Crystal	Space group	Functional	Energy relative to the P4/nmm ordering with 50% unlike pairs [meV per atom]
NbWCr$_{2}$N$_{2}$	P4mm	PET-OMat-S (machine-learned potential)	0.873